DFT results

crystal & symmetry & system & theory & remark & result \\
\hline
α-cristobalite SiO2(101) with 4.9 single silanols per nm² & - & band of the wag of CH2 bonded to C and O (the lower in wavenumber of 2 such; one mode per cell) at the reacting site after the step O-HfCl3* + glycol → O-HfCl2(OCH2CH2OH)* + HCl (earlier: HfCl4 binds at O-H and loses Cl as HCl), 1.6 nm² cell & PBEsol & not checked against measurements; another conformer than in r2SCAN+rVV10; the product may have lower forms; rough, from few k-points & sum of the two in-plane components of the infrared intensity per cell 3.8 km/mol \\
β-Si$_3$N$_4$(0001) with surface densities of 6.0 nm⁻² for OH and 6.0 nm⁻² for NH & - & one impact of a neutral 25 eV Ar atom, incidence along the normal, b = 0.96 Å to O at height 1.2 Å above the top and b = 1.84 Å to H at height 1.1 Å above the top, aimed 0.1 Å from the highest Si atom, slab at 0 K, depths referenced to the host's highest atom, positive below, negative above & r2SCAN molecular dynamics & the total energy wasn't well conserved; one trajectory, not a mean & total kinetic energy of the slab atoms after 1.2 fs 0.00 eV; total kinetic energy of the slab atoms after 7.1 fs 0.00 eV; total kinetic energy of the slab atoms after 13 fs 0.06 eV; total kinetic energy of the slab atoms after 19.1 fs 1.60 eV; total kinetic energy of the slab atoms after 20.3 fs 2.57 eV; total kinetic energy of the slab atoms after 27.1 fs 8.10 eV \\
BN & F-43m & C on N's site next to a vacancy of B, charge 0, spin 1, about C3v symmetry, nucleus: B with 4 N at 1.53 to 1.58 Å, 1.53 Å from the atom with the most spin, mean of 6 alike & HSE06 & in a test radical the isotropic part was over 25% off the all-electron value & smallest-magnitude principal value of the ¹¹B hyperfine tensor -4.83 MHz; boron-11 HFC principal value (second largest in magnitude) -8.77 MHz; ¹¹B hyperfine tensor eigenvalue of largest magnitude -9.58 MHz; core spin-polarisation contribution to the ¹¹B Fermi contact term 0.68 MHz \\
ZrO$_2$:(Si,Sn) in the polar Pca2₁ phase, on 3.12% and 3.12% of cation sites respectively & - & no applied stress, one SQS realization with cell contents Zr$_{30}$SiSnO$_{64}$ & PBEsol & not checked against measurements & unit-cell edge length a 5.275 angstrom; lattice constant b 5.035 angstrom; c-axis lattice parameter 5.059 angstrom \\
the reaction Me-amd* → CH3CNCH3* + CH3N* on Al-terminated Ni2Al3(10-11) & - & Me-amd: N,N'-dimethylacetamidinate & r2SCAN+rVV10//rev-vdW-DF2 & not checked against measurements & energy change of the surface reaction, each species adsorbed on its own -0.58 eV \\
InN & P63mc & wurtzite structure, in shear on (0001) along [1-100], other stresses relaxed & r2SCAN & - & strain normal to the shear plane at 1.4% shear strain 0.0 %; strain normal to the shear plane at 3.5% shear strain 0.0 %; strain normal to the shear plane at 7% shear strain 0.2 %; strain normal to the shear plane at 10.5% shear strain 0.3 %; strain normal to the shear plane at 14% shear strain 0.5 %; strain normal to the shear plane at 17.5% shear strain 0.7 % \\
HfSSe (S-Hf-Se from the bottom) on HfS$_2$ bilayer with the HfS$_2$ layer on AbC and the HfSSe layer on CbA sites & - & registry given bottom first, anions in caps, strained to a shared lattice constant a & LDA & not checked against measurements & E − E(AbC AcB) 45.56 meV per unit cell; van der Waals gap (distance between facing atomic planes) 3.367 angstrom; ΔV (top vacuum − bottom vacuum) -34.9 mV \\
clean Ir(111) surface & - & band of the symmetric Ir-O stretch of OH bonded to two Ir (one mode per cell) at the reacting site before the step OH* → O* + H* (earlier: OH is adsorbed alone), in-plane cell area of 1.0 nm² & r2SCAN+rVV10 & - & mean bond length ⟨r⟩ of the stretching bonds 2.142 angstrom; Cartesian interatomic force constant along the bond 4.9 eV/Å² \\
ferroelectric orthorhombic HfO$_2$ & - & titanium dopant on a hafnium site next to an interstitial hydrogen atom (Ti$_\text{Hf}$–H$_\text{i}$), charge -3, C1 symmetry, local vibrational mode: the 2nd highest of 3 & r2SCAN & - & H→D isotope shift of the defect's harmonic vibrational frequency -399.5 1/cm; harmonic H/D frequency ratio with the defect's H replaced by D 1.396 \\
CdTe & - & germanium dopant on a tellurium site (Ge$_\text{Te}$), Δμ$_i$ = 0 for all elements, relative to the elemental phases & r2SCAN+rVV10 with HSE06 band edges + a polaron self-interaction correction & not checked against measurements & E$_{form}$ (E$_F$ at midgap) 3.15 eV; most stable charge state with the Fermi level at midgap -1 e \\
amorphous In-Ga oxide (In:Ga = 2:1) & - & metal with a share of the trapped electrons at interstitial H (charge -1; with two electrons trapped on metals) & HSE06 ΔSCF on r2SCAN geometries & not checked against measurements; a learned potential made the glass; most sites may ionize in a larger cell; some sites aren't minima in HSE06; most sites include a lasting rearrangement of the glass; most sites are probably less stable than at charge +1 & 1σ of the Ga 2p CLS (N = 10 sites with Ga as that atom) 0.23 eV \\
alpha-Al2O3 & R-3c & interstitial Au, charge 0, spin 1/2, about C1 symmetry, nucleus: Al with 5 O at 1.79 to 1.95 Å, 2.28 Å from the atom with the most spin & r2SCAN on HSE06 geometries & this charge is never the stable one & ²⁷Al C$_Q$ -9.45 MHz; net unpaired spin inside the atomic Voronoi polyhedron 0.059 electrons \\
Co & Fm-3m & pair of substitutional copper (replacing cobalt) and interstitial oxygen atoms, 108-site cell, d$_{pair}$ = 2.00 Å, 4 host neighbors in common, CN(O–Co) = 5 & r2SCAN & - & local magnetic moment on Cu 0.03 μ_B; local magnetic moment on O 0.15 μ_B \\
IrO$_2$ & P4$_2$/mnm & magnesium dopant on an iridium site (Mg$_\text{Ir}$) & optB86b-vdW on r2SCAN geometries & not checked against measurements & Mg impurity formation energy, referenced to bulk Mg and bulk Ir -4.12 eV \\
antipolar orthorhombic Pbca ZrO$_2$ with a lanthanum cation fraction of 12.5% and a compensating oxygen-vacancy concentration of 3.12% of O sites & - & epitaxial constraint: polar phase (001), biaxial strain -2%, orientation of lowest energy for this phase, 1 SQS, Zr$_{28}$La$_4$O$_{62}$ & r2SCAN+rVV10 & - & V per cation 34.69 Å^3; mean biaxial stress (tension positive) -3.5 GPa \\
additional tin atom in an amorphous SiOCN matrix containing 11% hydrogen & - & average of the lowest-energy sites of the cells & DD-PBE0 on r2SCAN geometries & not checked against measurements; the glass is a bond-switching model & (+2/+1) CTL above the VBM 2.85 eV; (+1/0) CTL above the VBM 2.96 eV \\
amorphous In-Ga-Zn-O (In:Ga:Zn = 3:1:2) & - & O atom (bonded to 1 In, 1 Ga and 1 Zn; 2.86 Å from the defect) at an O vacancy (charge +2; the missing O was bonded to 1 In, 2 Ga and 1 Zn; nearest metals Zn at 2.2 Å, Ga at 2.3 Å, Ga at 2.4 Å, In at 2.5 Å and Zn at 3.4 Å) & LAK on r2SCAN geometries & such values missed their lab check; a learned potential made the glass & nuclear quadrupole coupling constant C_Q of ¹⁷O 4.68 MHz \\
TiN(111) with a complete NH monolayer at the would-be N positions & - & I atom (bonded to Hf; accepting an H bond from N; one of 4 alike) of intact adsorbed HfI4, coverage = 1.08/nm2 & r2SCAN+rVV10 & an idealized termination & d_I-Hf 2.93 angstrom; accepted H-bond length (H···acceptor, N donor) 2.32 angstrom; perpendicular height above the outermost heavy atom of the adsorbate-free substrate 3.1 angstrom \\
Ga$_2$O$_3$ in the amorphous phase & - & O atom (bonded to 3 Ga; 2.44 Å from the defect) at an O vacancy with one H 2.6 Å away (charge -1; as H on metal; the missing O was bonded to 4 Ga; the metals nearest to the vacant site are Ga at 1.5 Å, Ga at 1.8 Å, Ga at 2.3 Å, Ga at 2.3 Å and Ga at 3.3 Å) & r2SCAN & such values missed their lab check; a learned potential made the glass; metals trap two of the electrons & nuclear quadrupole coupling constant C_Q of ¹⁷O 7.45 MHz; quadrupole asymmetry parameter η 0.12 \\
HfSiO4 & I41/amd & F on O's site next to N on O's site, charge +1, spin 1/2, about Cs symmetry & DD-PBE0 on HSE06 geometries & - & net unpaired spin on all fluorine atoms combined 0.00 electrons; net unpaired spin on all hafnium atoms combined -0.01 electrons; net unpaired spin on all nitrogen atoms combined 0.87 electrons; net unpaired spin on all oxygen atoms combined 0.13 electrons; net unpaired spin on all silicon atoms combined 0.01 electrons \\
parallel bilayer of Bi2Se3 in AbCaB AbCaB stacking & - & stacking listed bottom to top, anions in uppercase & rev-vdW-DF2 & not checked against measurements & vacuum-aligned VBM (upper-side vacuum) -5.859 eV; vacuum-aligned CBM (top-side vacuum reference) -5.258 eV \\
Mo$_3$Si & Pm-3n & interstitial nickel atom (Ni$_\text{i}$) & r2SCAN & - & Bader charge on Ni -0.85 e; local magnetic moment on Ni 0 μ_B; relaxation volume 16.6 Å^3; d$_{min}$(Ni-Mo) 2.19 angstrom; d$_{min}$(Ni-Si) 2.25 angstrom \\
HfS$_2$ (P-3m1) with Re replacing 11.1% of the Hf atoms, i.e. 1.7×10²¹ Re atoms per cm³ & - & layered bulk, periodic dopants (q = 0), undoped r2SCAN+rVV10 cell, w/o SOC & TASK on r2SCAN+rVV10 geometries & not checked against measurements & doping-induced shift of the lowest sublevel of the split conduction band edge (majority spin) -2.306 eV; spectral weight of the lowest sublevel of the split conduction band edge (majority spin) 8 %; change in energy on doping of the second-lowest component of the split majority-spin conduction band edge -2.248 eV; spectral weight of the second-lowest component of the split conduction band edge, spin majority 9 %; doping-induced shift of the third-lowest level into which the conduction band edge splits, majority spin 0.194 eV; majority-spin weight of the third-lowest level split from the CBM 76 % \\
rhombohedral LaAlO$_3$ & - & hafnium dopant on an aluminum site next to a missing lanthanum atom (Hf$_\text{Al}$–v$_\text{La}$), energetically preferred configuration in each charge state & HSE06 & rough, as the host's stress is far from linear; the supercell may bias an open shell's anisotropy; not checked against measurements & change in defect formation energy at -1.5% volumetric strain under hydrostatic deformation, charge state -1, Fermi level at the VBM 271 meV; change in defect formation energy at +1.5% volumetric strain under hydrostatic deformation, charge state -1, Fermi level at the VBM -263 meV; ΔE$_{form}$ (+2% biaxial strain, (001) plane, q = -1, E$_F$ at VBM) -559 meV; strain-induced shift in formation energy for the lowest-energy defect orientation, uniaxial stress along [100], -1% strain, q = -1, E$_F$ = E$_{VBM}$ -68 meV \\
bond cleavage in HCOOH* to yield COOH* and H* on Mo(321) with an acetylacetonate adlayer of 1.8 ligands nm⁻² & - & 1.67 nm² cell, acac: acetylacetonate & optB88-vdW//rev-vdW-DF2 & the same calculation in rev-vdW-DF2 missed its lab check on clean surfaces' barriers; the layer has a lower arrangement that the search missed & forward barrier E$_a$,fwd, referenced to the adsorbed reactant 0.29 eV; E$_a$ of the reverse step, with the products adsorbed apart as the reference 0.92 eV \\
Ge(110) with one F bonded to every outermost Ge atom & - & etch step (*Ge)GeF3 + Br(g) → *Ge• + GeBrF3(g) (Br• breaking the last Ge-Ge back bond; once the site has reacted with 2 F2), surface area of 1.36 nm² per cell & HSE06-D3(BJ)//r2SCAN+rVV10 & this method missed its lab check on barriers; semilocal DFT tends to lower or remove radicals' barriers & activation energy from the adsorbed state 0.39 eV \\
reaction AlClF$_2$* → AlClF* + F* on Al-terminated D023-ZrAl$_3$(110) & - & - & r2SCAN+rVV10//rev-vdW-DF2 & the same calculation in rev-vdW-DF2 missed its lab check & forward barrier E$_a$,fwd, referenced to the adsorbed reactant 0.61 eV; saddle-point energy with respect to the gaseous reactant -1.95 eV \\
SiO$_2$ on (110)-oriented Si & - & Si dangling bond (backed by three O) with added Cl (charge 0; 4.6 Å into the amorphous SiO2 from the interface; nearest its centre are Cl at 1.0 Å, Si at 1.0 Å and O at 2.1 Å) in a stack & PBEsol on HSE06 geometries & atoms' shifts narrowly missed their lab check; one small model of the interface & defect-induced O 1s BE shift in the initial-state approximation (one atom, 3.9 Å from the defect center) -0.02 eV; defect-induced Si 2p BE shift in the initial-state approximation (one atom, 4.0 Å from the defect center) 0.01 eV; defect-induced O 1s BE shift in the initial-state approximation (one atom, 4.1 Å from the defect center) -0.02 eV; defect-induced O 1s BE shift in the initial-state approximation (one atom, 4.2 Å from the defect center) 0.02 eV; defect-induced O 1s BE shift in the initial-state approximation (one atom, 4.4 Å from the defect center) 0.03 eV; defect-induced Si 2p BE shift in the initial-state approximation (one atom, 4.7 Å from the defect center) -0.07 eV \\
amorphous In-Ga-Zn-O (In:Ga:Zn = 5:1:6) & - & Zn atom (bonded to 4 O; 3.13 Å from the defect) at an O vacancy holding one H (charge +1; as H on metal; the missing O was bonded to 1 In and 2 Zn; nearest metals Zn at 1.9 Å, Zn at 2.0 Å, In at 2.3 Å, Zn at 2.8 Å and Zn at 3.1 Å) & HSE06 on r2SCAN geometries & such values missed their lab check; a learned potential made the glass; includes a lasting rearrangement of the glass & ⁶⁷Zn quadrupolar coupling constant C_Q 28.4 MHz \\
cubic BN (F-43m) with O on 1.56% of the N sites (1.3×10²¹ cm⁻³) & - & periodic array of neutral dopants, at the undoped r2SCAN lattice, no spin-orbit coupling & LAK on r2SCAN geometries & not checked against measurements & electron Fermi energy (E$_F$ − E$_c$) from the unperturbed host band structure at the same carrier concentration 0.467 eV; g(E$_F$) of the undoped host in the rigid-band model at equal electron concentration 4.5e+21 per eV per cm³ \\
amorphous In-Ga-Zn-O (In:Ga:Zn = 1:3:2) & - & Zn atom (bonded to 4 O; 3.48 Å from the defect) at interstitial H (charge +1; as a hydroxyl; nearest metals Zn at 2.3 Å, Ga at 2.3 Å, Zn at 2.8 Å, Ga at 2.9 Å and Ga at 3.0 Å) & LAK on r2SCAN geometries & such values missed their lab check; a learned potential made the glass; includes a lasting rearrangement of the glass & ⁶⁷Zn quadrupolar coupling constant C_Q -25.9 MHz \\
the gas-phase protolysis PtF6 + HN(CH3)2 → Pt(N(CH3)2)F5 + HF & - & - & r2SCAN-D4//ωB97X-D3(BJ) & the same calculation in ωB97M-V missed its lab check on activation energies; spin-contaminated; strong spin-orbit coupling is left out & Δ‡H at 298 K (singlet PES, referenced to separated reactants) -78.5 kJ/mol \\